1. KSbO2 (C2/c, No. 15): GGA-PBEsol mean electronic dielectric constant ε∞ 3.886, polarization-averaged long-wavelength refractive index 1.971
2. Ca5SeS3Te (Cm, No. 8), keeping the Sr5SeS3Te lattice: r2SCAN+D4 mean electronic dielectric constant ε∞ 4.695, polarization-averaged long-wavelength refractive index 2.167
3. YLuO4 (C2/m, No. 12): r2SCAN+D3(BJ)-ATM mean electronic dielectric constant ε∞ 3.923, polarization-averaged long-wavelength refractive index 1.981
4. MgLaCuP2 (P3m1, No. 156), (11-20) in-plane biaxial strain of -2.4%: GGA-PBEsol (remark: doubtful) mean electronic dielectric constant ε∞ 14.69, polarization-averaged long-wavelength refractive index 3.833
5. Ca3SrNb2O9 (P-3m1): EV93 mean electronic dielectric constant ε∞ 3.836, polarization-averaged long-wavelength refractive index 1.958, signed birefringence (nε − nω) -0.178
6. Mg2CdZnSe4 (P-42m, No. 111), keeping the Mg2CdZnS4 lattice: GGA-PBEsol mean electronic dielectric constant ε∞ 5.902, polarization-averaged long-wavelength refractive index 2.429, signed birefringence (nε − nω) -0.029
7. Rb2SeCl4Br2 (I4/mmm, No. 139): r²SCAN mean electronic dielectric constant ε∞ 3.591, polarization-averaged long-wavelength refractive index 1.895, signed birefringence (nε − nω) 0.128
8. KLu2F7 (Cmmm): GGA-PBEsol mean electronic dielectric constant ε∞ 2.218, polarization-averaged long-wavelength refractive index 1.489